Simulation summary

Tungsten atoms randomly occupying silicon lattice sites in WSi2 (tungsten disilicide) (I4/mmm, no. 139) (3.2 defects per 100 lattice sites, i.e. 5% of the Si sublattice) was studied in DFT (PBEsol), where its shortest W–W distance equals 2.41 angstrom, its minimum W–Si nearest-neighbor distance equals 2.45 angstrom and its shortest Si–Si distance equals 2.51 angstrom.